DFT results

We ran RPBE//r2SCAN+rVV10 on the reaction Zr* + 4 F* + 4 SiCl4(g) → ZrCl4(g) + 4 SiFCl3(g) at the added Zr atom (originally bonded to 6 F) on β-ZrF₄(100) with one added ZrF₄ unit (1.54 nm² surface cell) (remark: r2SCAN+rVV10 missed its lab check on which materials etch) and found that its overall reaction energy per atom removed is -1.09 eV.
When the reaction Zn* + 2 Cl* + 2 CH3OH(g) → Zn vacancy + Zn(OCH3)2(g) + 2 HCl(g) at a top Zn atom (originally bonded to 4 Cl) on δ-ZnCl₂(100) surface (1.82 nm² surface cell) is calculated with ωB97M-V//r2SCAN+rVV10 (remark: r2SCAN+rVV10 missed its lab check on which materials etch), the overall reaction energy per atom removed is 4.70 eV.
We ran HSE06-D3(BJ)//r2SCAN+rVV10 on the etch reaction LiF(s) + HCl(g) → LiCl(g) + HF(g) of bulk solid LiF [Fm-3m] (remark: only r2SCAN+rVV10 has a lab check's verdict) and found that its overall reaction energy per atom removed is 2.70 eV.
We ran ωB97M-V//r2SCAN+rVV10 on the reaction In* + 3 F* + H2(g) → In vacancy + InHF2(g) + HF(g) at a top In atom (originally bonded to 6 F) on InF₃ (011̄2) surface (1.17 nm² surface cell) (remark: r2SCAN+rVV10 missed its lab check on which materials etch) and found that its overall reaction energy per atom removed is 4.86 eV.
We ran ωB97M-V//r2SCAN+rVV10 on the reaction Hf* + 4 F* + H2(g) → Hf vacancy + HfHF3(g) + HF(g) at a top Hf atom (originally bonded to already come out onto the surface, 6.3 Å from its site, and has 6 F) on fluorine-terminated m-HfO₂(1̄11) with a F surface density of 18.3 nm⁻² (reconstructed surface, 1.31 nm² cell) (remark: r2SCAN+rVV10 missed its lab check on which materials etch; the surface has many rebuilt forms, and lower ones may exist; the surface is metastable, as it has a lower form) and found that its overall reaction energy per atom removed is 4.95 eV.
When the etch reaction HfO2(s) + 4 CH3COOH(g) → Hf(CH3COO)4(g) + 2 H2O(g) of bulk HfO2 [P21/c] is calculated with RPBE//r2SCAN+rVV10 (remark: only r2SCAN+rVV10 has a lab check's verdict), the overall reaction energy per atom removed is -0.01 eV.
We ran ωB97M-V//r2SCAN+rVV10 on the reaction Sr* + 2 F* + Al(CH3)3(g) → Sr vacancy + SrF(CH3)(g) + AlF(CH3)2(g) at a top Sr atom (originally bonded to 7 F) on SrF₂ (111) surface (1.29 nm² surface cell) (remark: r2SCAN+rVV10 missed its lab check on which materials etch) and found that its overall reaction energy per atom removed is 7.48 eV.
When the reaction Cu* + I* + TMEDA(g) → Cu vacancy + CuI(TMEDA)(g) (TMEDA = tetramethylethylenediamine) at a top Cu atom (originally bonded to 3 I) on CuI(110) (1.52 nm² cell) is calculated with rev-vdW-DF2//r2SCAN+rVV10 (remark: not checked against measurements; includes a rearrangement of the surface; the vacancy's form may be peculiar to r2SCAN+rVV10), the overall reaction energy per atom removed is 1.18 eV.
When the reaction Al* + 3 F* + SiH4(g) → Al vacancy + AlHF2(g) + SiH3F(g) at a top Al atom (originally bonded to 5 F) on amorphous AlF₃ (1.39 nm² surface cell) is calculated with HSE06-D3(BJ)//r2SCAN+rVV10 (remark: r2SCAN+rVV10 missed its lab check on which materials etch; one site of one small amorphous model), the overall reaction energy per atom removed is 4.37 eV.
We ran RPBE//r2SCAN+rVV10 on the etch reaction ZrF4(s) + 3 NH3(g) → ZrF(NH2)3(g) + 3 HF(g) of bulk solid ZrF₄ [C2/c] (remark: only r2SCAN+rVV10 has a lab check's verdict) and found that its overall reaction energy per atom removed is 4.24 eV.
When the reaction Co* + 2 Cl* + Hhfac(g) → Co vacancy + CoCl(hfac)(g) + HCl(g) at a top Co atom (originally bonded to 5 Cl) on CoCl2(10-14) (1.49 nm² cell) is calculated with r2SCAN+rVV10 (remark: this method missed its lab check on which materials etch), the overall reaction energy per atom removed is 2.48 eV.
We ran ωB97M-V//r2SCAN+rVV10 on the reaction La* + 3 F* + 2 pyridine(g) → La vacancy + LaF3(py)2(g) (py = pyridine) at a top La atom (originally bonded to 9 F) on LaF₃ (0001) surface (1.33 nm² surface cell) (remark: not checked against measurements) and found that its overall reaction energy per atom removed is 4.48 eV.